DFT results

gaseous CF3COMe, name: 1,1,1-trifluoroacetone by B2GP-PLYP-D3(BJ)//ωB97X-D3(BJ) (remark: not checked against measurements) -> VDE of the anion 0.89 eV
neutral aqueous hydrolysis of GeH(SiH<sub>3</sub>)<sub>2</sub>–SiH<sub>3</sub> (a cluster mimicking SiGe) at the Ge–Si bond, direct mechanism in pure water, no adduct, 3 extra explicit H2O by ωB97M-V/SMD//B3LYP-D4 (remark: this method missed its lab check; ωB97M-V's barriers for Ge and SiGe are far above those from measured etch rates) -> ΔG‡ component at 25 °C from the electronic energy in vacuum 225.0 kJ mol⁻¹, continuum solvation correction ΔΔG_solv to the free-energy barrier at 25 °C -59.2 kJ mol⁻¹, ΔZPE term of the free-energy barrier ΔG‡ at 25 °C -8.5 kJ mol⁻¹, thermal contribution to the activation enthalpy (excluding zero-point energy) at 25 °C -1.5 kJ mol⁻¹, ΔG‡ − ΔH‡ at 25 °C (entropic term, −TΔS‡) 45.2 kJ mol⁻¹
C-type yttrium(III) oxide, H–H defect pair (H<sub>i</sub>–H<sub>i</sub>), energetically preferred configuration in each charge state by DD-r²SCAN (remark: the pair may not be bound; not checked against measurements) -> lowest diagonal component of the elastic dipole tensor in its principal axes, for charge state +2 and a Fermi level at the valence band edge (positive if it swells the crystal) 3.3 eV, middle principal elastic dipole moment at charge +2, Fermi level at VBM (sign convention: positive expands the crystal) 4.7 eV, largest principal value of the elastic dipole tensor in charge state +2 with the Fermi level at the VBM (positive for lattice expansion) 8.3 eV
rock salt AlN with Cr on 8.33% of the cation sites, stress-free, one quasi-random Al44Cr4N48 cell by DFT (LDA) (remark: the same calculation in r2SCAN+rVV10 missed its lab check; an electronic state is unsure) -> energy above the wurtzite phase 54.8 meV per formula unit
am-InGaZnO<sub>4</sub>, O atom (bonded to 1 In and 3 Zn; 2.42 Å from the defect) at an O vacancy (charge 0; the missing O was bonded to 2 In and 1 Zn; nearest metals In at 1.8 Å, In at 1.8 Å, Zn at 2.9 Å, Zn at 3.4 Å and Ga at 3.6 Å) by DFT (r2SCAN) (remark: such values missed their lab check; a learned potential made the glass; the sign means little, as η is near 1) -> ¹⁷O NMR quadrupolar coupling parameter C_Q -2.54 MHz, EFG asymmetry parameter η 0.98
β-Ga2O3 (space group C2/m), Se on O's site, on the 4i site with 3 Ga neighbours at a mean 1.91 Å by DD-RSH-CAM (remark: this charge state isn't settled) -> d<sub>NN</sub>(Se–Ga) at q = 0 2.28 Å, off-center distance of the Se dopant, charge state 0 0.54 Å
Zn-doped wurtzite AlN with 12.5% cation substitution and compensating N vacancies on 4.17% of N sites, zero external stress, single Al<sub>42</sub>Zn<sub>6</sub>N<sub>46</sub> SQS cell, concerted ferroelectric switching via layered hexagonal geometry by HSE06 on r²SCAN+rVV10 geometries (remark: not checked against measurements) -> energy barrier for polarization reversal 207.5 meV per formula unit
B-O bond breaking by aqueous H<sub>3</sub>PO<sub>4</sub> etchant in a B(OH)<sub>2</sub>-OSi(OH)<sub>3</sub> cluster model of BSG (borosilicate glass), 1 M etchant, 3 more waters treated explicitly, associative channel by B3LYP-D4/C-PCM (remark: this method missed its lab check) -> free energy difference at 25 °C between the two points that fix the ωB97M-V barrier (upper minus lower) 48.6 kJ mol⁻¹